{"compound": "[Mg(HO2)(H2O)5]⁺(aq)", "system": "octahedral, singlet, ligand bound by 1 O, protonated at O; ligand, in any protonation state: peroxide", "method": "ωB97M-V/SMD//B3LYP-D4 with no outer waters", "IAO partial charge of Mg [e]": 1.65, "partial charge of the coordinated HO2 group in the intrinsic atomic orbital basis [e]": -0.85, "average IAO charge per water ligand [e]": 0.04, "most positive H atomic charge (IAO) [e]": 0.434}
{"compound": "aqueous [Mg(C2H3O2)(H2O)5]⁺", "system": "octahedral, singlet, ligand bound by 1 carboxyl O; ligand, in any protonation state: acetate", "method": "ωB97M-V/SMD//B3LYP-D4 with no outer waters", "IAO partial charge of Mg [e]": 1.65, "intrinsic atomic orbital charge on the acetate ligand [e]": -0.81, "average IAO charge per water ligand [e]": 0.03, "most positive H atomic charge (IAO) [e]": 0.434}